Calculated properties

A Ba dopant on a C site in beta-carborundum (+4 charge state, 1 × 10²⁰ defects per cm³, excluding phonon scattering by free carriers) was studied in HSE06 (partly with r2SCAN force constants) + T-matrix and Boltzmann transport (remark: the same calculation in r2SCAN missed its lab check on dopants that give free carriers; the defect's scattering is probably a little low; from a small supercell, whose images affect the defect strongly), where its lattice thermal conductivity at 200 K equals 177 W/(m K), its lattice thermal conductivity at 400 K equals 129 W/(m K) and its lattice thermal conductivity at 600 K equals 101 W/(m K).